Calculations on Mg grain-boundary diffusion in the Σ = 11 (113)[1-10] symmetric tilt GB of FCC Cu with DFT (r2SCAN) (remark: this method missed its lab check) yield an E_segr vs the solute in its ground-state site in bulk Cu (<0 = bound) of -0.24 eV.